| compound | symmetry | case | theory | volume [Å³/atom] |
|---|---|---|---|---|
| BaLaSn2O6 (barium lanthanum tin oxide) | #155 | - | PBE | 15.1 |
| Ta3NbC4 | P2/c | - | AM05 | 11.0 |
| InAuO (indium gold oxide) | #111 | - | PBEsol | 19.7 |
| Cd6S3Se2Te | #8 | -1% uniaxial strain along [001] | PBEsol | 27.3 |